Simulation summary

| Crystal | System | Functional | Remark | Infrared band strength per cell for out-of-plane polarisation [km/mol] |
|---|---|---|---|---|
| hydroxylated α-cristobalite SiO$_{2}$(101) (single silanols, 4.9 OH/nm²) | band of the bend of OH bonded to Ga and Si (one mode per cell) at the reacting site before the step Ga-O-H* + HfCl4 → Ga-O-HfCl3* + HCl (earlier: GaMe3 binds at O-H and loses Me as CH4, then H2O replaces the grafted group's Me with OH, releasing CH4 (twice)), in-plane cell area of 1.6 nm² | rev-vdW-DF2 | not checked against measurements | 87 |
| (2×1) reconstruction of clean Si(001) | band of the Si-H stretch of SiH bonded to three Si (one mode per cell) at the reacting site after the step Si2H6(g) → Si2H5* + H* (at neighbouring atoms of two dimers in one row (bare Si and bare Ge)), in-plane cell area of 2.4 nm² | r²SCAN+rVV10 | not checked against measurements; the product may have lower forms | 10 |